Computed values

tetragonal TaVRh2 [P4/mmm]
functional: r2SCAN meta-GGA
mean spins with what they induce (V): 1.88 μB